Computed values

formula & symmetry & theory & volume [Å³/atom] \\
\hline
Ti$_2$Ta$_4$Ga$_3$C$_3$ & C2/c & r2SCAN & 13.9 \\
Sc5RuRh4 & P4/mmm & r2SCAN & 16.5 \\
AgSbSe$_2$ & C2/c & r2SCAN & 24.8 \\
Li$_4$HfGeO$_6$ & C2 & r2SCAN & 9.3 \\